Calculated properties

| compound | method | breaking Hf-O bond distance at the TS [Å] | imaginary frequency of the transition state (magnitude, rigid slab) [cm⁻¹] | Bader charge on the adsorbate in the transition state (net) [e] | zero-point vibrational energy correction to the forward reaction barrier [eV] |
|---|---|---|---|---|---|
| reaction Hf(CH3OH)(MeCp)2(NH2)* → Hf(MeCp)2(NH2)* + CH3OH* on Hf/N-terminated HfN(100) | rev-vdW-DF2 | 3.39 | 68 | -0.64 | -0.04 |